{"compound": "amorphous In-Ga-Zn-O (In:Ga:Zn = 1:3:6)", "system": "Zn atom (bonded to 3 O; to 4 O without the defect; 2.35 Å from the defect) at an O vacancy holding one H (charge +1; as H on metal; the missing O was bonded to 1 Ga and 2 Zn; nearest metals Ga at 1.8 Å, Zn at 1.9 Å, Zn at 2.3 Å, Zn at 2.6 Å and Ga at 3.3 Å)", "method": "HSE06 on r2SCAN geometries", "remark": "such values missed their lab check; a learned potential made the glass", "C_Q (e²qQ/h) of ⁶⁷Zn [MHz]": 52.5}